First-principles data

When Sr2Sc2Se5 in C2/c, No. 15 is calculated with r2SCAN meta-GGA, the cell volume per atom is 28 Å³ per atom.
We ran r2SCAN meta-GGA on Ru6Si in P21/m, No. 11 and found that its cell volume per atom is 13 Å³ per atom.
We ran r2SCAN+U+rVV10 on the (101) surface of Cs3MnCl5 in I4/mcm, No. 140 and found that its γ_surf is 0.2 J m⁻².
When Ba2SrFeN3 in P21/m is calculated with r2SCAN meta-GGA, the density is 5.10 g/cc, the energy relative to competing phases is 13 meV/atom and the atomization energy per atom is 4.31 eV atom⁻¹.
When Nb2V6BeB4 in I4/mcm, No. 140 is calculated with r2SCAN meta-GGA, the cell volume per atom is 11 Å³ per atom.
We ran r2SCAN+rVV10 on Fe3NiPd4Al8 in Pm-3m and found that its largest local moment is 1.87 μ_B, its magnetization is 0.07 T, its unsigned degree of spin polarisation at E_F is 12 % and its energy by which FM order is favored over the best competing order is -71 meV per magnetic atom.
We ran r2SCAN meta-GGA on YMo2N5 in Pnma, No. 62 and found that its cell volume per atom is 14 Å³ per atom.
When Rh3V2O10 in P-421m, No. 113 is calculated with r2SCAN+rVV10 (remark: the magnetic order is undecided), the magnetization M is 0.1 μB/atom.
When the (001) surface of KTlHg2Te4 in I-42m is calculated with r2SCAN+rVV10, the ionization energy is 5.8 eV.
We ran r2SCAN meta-GGA on thortveitite (Sc2Si2O7) in C2/m and found that its ΔH_f is -3.4 eV atom⁻¹.
When LaFeSnO5 in C2/m, No. 12 is calculated with r2SCAN+U+rVV10, the magnetization M is 0.0 μB/atom.
When antiperovskite Rb3AuO is calculated with HSE06 hybrid DFT, the bulk modulus calculated with the HSE06 hybrid functional is 17 GPa, the HSE06 shear modulus G is 10 GPa and the Young's modulus E from the HSE06 hybrid functional is 26 GPa.
We ran r2SCAN+rVV10 on ordered W0.5Mo0.5S2 in Pmm2, No. 25 and found that its density is 5.71 g/cc, its energy relative to competing phases is 22 meV/atom and its atomization energy per atom is 5.38 eV atom⁻¹.
When GeSbAsSe5 in P21/c, No. 14 is calculated with r2SCAN+rVV10, the ΔH_f is -0.2 eV atom⁻¹.
When K2Nb5O9 in P4/mmm, No. 123 is calculated with r2SCAN meta-GGA, the magnetization M is 0.0 μB/atom.
When NbReCo in Imma, No. 74 is calculated with r2SCAN meta-GGA, the cell volume per atom is 15 Å³ per atom.
When CaFeSi in P-6m2, No. 187 is calculated with r2SCAN meta-GGA, the computed smallest direct gap is 0.40 eV.
When BaFe4O7 in P-31c, No. 163 is calculated with r2SCAN+U, the magnetization M is 0.0 μB/atom.
We ran r2SCAN meta-GGA on VO2(B) in C2/m and found that its modulus of elasticity in shear is 65 GPa and its modulus of elasticity in tension is 173 GPa.
We ran r2SCAN+rVV10 on Y2TaS5 in C2/m, No. 12 and found that its ΔH_f is -1.9 eV atom⁻¹.
We ran r2SCAN+U on CuCo2FeO5 in P21/m and found that its cell volume per atom is 10 Å³ per atom.
We ran HSE06 hybrid DFT on Na4WO5 in P-1, No. 2 and found that its computed bandgap energy is 5.0 eV.
We ran r2SCAN meta-GGA on ScRh3Ge in Pnma, No. 62 and found that its density is 9.28 g/cc, its atomization energy per atom is 5.56 eV atom⁻¹ and its density of states at the Fermi level is 0.58 per eV per atom.
We ran r2SCAN meta-GGA on TiCu3Au2 in P63/mmc, No. 194 (remark: the magnetic order is undecided) and found that its largest local moment is 0.53 μ_B, its magnetization is 0.10 T, its unsigned degree of spin polarisation at E_F is 25 % and its energy by which FM order is favored over the best competing order is 2 meV per magnetic atom.
When PrB2O4Cl in P21, No. 4 is calculated with r2SCAN+rVV10, the density is 4.12 g/cc and the energy relative to competing phases is 32 meV/atom.
When TiMoSi2 in Pnma, No. 62 is calculated with r2SCAN meta-GGA, the cell volume per atom is 14 Å³ per atom.
When CS2 in P42/nmc, No. 137 is calculated with vdW-DF-cx, the magnetization M is 0.0 μB/atom.
We ran HSE06 hybrid DFT on ZnP4 in P21/c, No. 14 and found that its computed bandgap energy is 0.7 eV.
We ran r2SCAN meta-GGA on Nb6Mo2CN in Fm-3m and found that its ΔH_f is -0.2 eV atom⁻¹.
We ran r2SCAN+rVV10 on NbMn2 in P63/mmc, No. 194 and found that its bulk elastic modulus is 115 GPa.
We ran r2SCAN meta-GGA on Ni2CuSi2 in C2/c, No. 15 and found that its magnetization M is 0.0 μB/atom.
When the (210) surface of ScPtGa in Pnma is calculated with r2SCAN meta-GGA, the γ_surf is 1.4 J m⁻².